Simulation summary

LDA gives Mo2 Nb1 Ta1 W2 (Amm2) a near-Fermi-level density of states (DOS, window half-width ≈ 0.2 eV) of 0.481 states/eV per atom.

MACE-MPA-0+D3(BJ) (machine-learned potential) predicts that Ag2ClI (P4mm) has a cell volume per atom of 24.9 Å³ per atom.

GGA-PBEsol predicts that a thin film exposing the (110) face of MgTe (magnesium telluride) (roughly 12 Å in thickness, outermost Te sites occupied by S) has an average nearest-neighbor distance ⟨d$_{NN}$⟩ of 2.676 Å, a z$_{max}$ − z$_{min}$ of the atomic positions of 10.17 Å and a distance from a substituent to the closest unsubstituted atom of the slab of 2.489 Å.

WC gives a neutral Se-on-Sb antisite (SeSb) (3-fold site) in a sheet of Bi2 Sb2 Se3 Te3 (20-atom simulation cell, with respect to the elemental phases) (remark: doubtful: it includes the strain energy of another functional's geometry) a defect formation energy of 1.24 eV.

GGA-PBEsol gives the (010) surface of CdCrTe2 (R3m) (6.7 Å film) a magnetization M of 1.00 Bohr magnetons per atom.

optB88-vdW predicts that a (100) slab of HfTiO$_4$ (hafnium titanate) (I-4m2) (7.8 Å thick film) has an ionization potential of 7.10 eV.

GGA-PBEsol predicts that NaAuCu2Hg2I8 (F222) (remark: doubtful: it includes the strain energy of another functional's geometry) has an E$_{form}$ of -0.49 eV atom⁻¹.

revPBE gives a (001) slab of bcc gold (14.9 Å thick film) a calculated energy band gap of 0.00 eV. As measured, bulk Au (phase not stated) has a band gap of 0 eV (a metal, no gap).